[DFT-HSE06] 3C-silicon carbide in F-43m, Pt_Si center, 3C polytype, charge -1, spin 3/2, about Td symmetry, nucleus: Si with 4 C at 1.85 to 1.90 Å, 3.1 Å from the atom with the most spin, mean of 12 alike (remark: the isotropic part lacks core polarization): isotropic hyperfine constant a(²⁹Si) = -0.13 MHz, axial spin-dipolar term b of the ²⁹Si A-tensor (A∥ = a_iso + 2b) = -0.21 MHz
[PBEsol on HSE06 geometries] diamond cubic silicon, Cu_i center, charge 0, spin 1/2, about Td symmetry, nucleus: Si with 4 Si at 2.36 Å, 7.09 Å from the atom with the most spin, mean of 12 alike (remark: probably depends on the cell's size; the isotropic part lacks core polarization): isotropic hyperfine constant a(²⁹Si) = -2.05 MHz, axial spin-dipolar term b of the ²⁹Si A-tensor (A∥ = a_iso + 2b) = -0.20 MHz